Simulation summary

Compound	Space group	Method	Lowest optical phonon at the zone centre (negative if imaginary) [cm⁻¹]
orthorhombic CuAsTe	Pmn2₁	SevenNet-0 (machine-learned potential)	36.93